We ran transition-state theory with Eckart tunneling on PW6B95-D3(BJ)//ωB97X-D3(BJ) on the gas-phase oxidative addition Rh(C2H4)Cp + CH3CH2I → Rh(C2H4)(C2H5)CpI (remark: the same calculation in ωB97M-V missed its lab check on rates; may be far slower at low pressure; backside and radical paths weren't searched) and found that its decadic logarithm of the reaction rate constant in cm³ per molecule per second at 100 °C in the high-pressure limit is -16.2, its decadic logarithm of the reaction rate constant in cm³ per molecule per second at 200 °C in the high-pressure limit is -16.0, its decadic logarithm of the reaction rate constant in cm³ per molecule per second at 300 °C in the high-pressure limit is -15.9 and its decadic logarithm of the reaction rate constant in cm³ per molecule per second at 400 °C in the high-pressure limit is -15.7. We ran r2SCAN+rVV10 on a surface O atom (bonded to 3 Hf, and to Hf of the adsorbate; 1.5 Å below the adsorbate-free surface's top heavy atom) beside the adsorbed product of the step O-H* + O-Hf(NMe2)3* → (O)2Hf(NMe2)2* + HNMe2 (earlier: Hf(NMe2)4 binds at O-H and loses NMe2 as HNMe2) on hydroxylated (1̄11) surface of monoclinic HfO₂ with 2.3 terminal and 2.3 bridging OH groups per nm² (surface coverage 0.76 nm⁻²) (remark: the product may have lower forms) and found that its length of the shortest oxygen–hafnium bond is 2.15 angstrom, its maximum bond distance r_max(O–Hf) is 2.24 angstrom and its d(O–Hf_ads) is 2.31 angstrom. We ran transition-state theory on ωB97M-V//r2SCAN+rVV10 on the reaction Mo(CO)6 → Mo(CO)5* + CO at a full inhibitor layer of pivalic acid (bound by tBuCOOH + OH* → C5H9O2* + H2O; 2.8 per nm²), less one molecule per cell, on a-SiO₂ (4.1 OH/nm²) (1.45 nm² supercell, gas pressure 10 Pa) (remark: not checked against measurements; one patch of a glass that a learned potential made; the slab has a lower form; with estimated vibrations) and found that its common logarithm of the net per-site reaction rate in s⁻¹ at 150 °C, competition from other reactions ignored is -7.4, its common logarithm of the net per-site reaction rate in s⁻¹ at 250 °C, competition from other reactions ignored is -5.9 and its common logarithm of the net per-site reaction rate in s⁻¹ at 350 °C, competition from other reactions ignored is -4.8. When a free pair of neutral zinc and niobium atoms (lowest-energy electronic solution found, classical scattering integral over the repulsive part of the pair potential, energy as E_CM) is calculated with scalar-relativistic MP2 (remark: not checked against measurements; less sure, as one determinant describes the pair poorly), the elastic momentum-transfer cross section Q_m at 100 eV is 4.09 Å².